First-principles data

r2SCAN gives the Zr-Ir-Pd compound Zr4Ir3Pd [Pm] a Zr 4d partial density of states at the Fermi level per eV per Zr atom of 0.93, an Ir 5d partial density of states at the Fermi level per eV per Ir atom of 0.29 and a Pd 4d partial density of states at the Fermi level per eV per Pd atom of 0.18.